Simulation summary

Within HSE06+D3(BJ), ThK₂I₆ (P3̄1m) is found to have a mean atomic volume of 44.9 Å3/atom.

Within r²SCAN, Sc3InN4 (Pm-3m) is found to have a mean atomic volume of 11.8 Å3/atom.

Within HSE06+D3(BJ), RhCoO₄ (P2/m) is found to have a mean atomic volume of 10.6 Å3/atom.

AgCuScNaCl₆ (R3) was studied in BEEF-vdW, where its mean atomic volume equals 24.7 Å3/atom.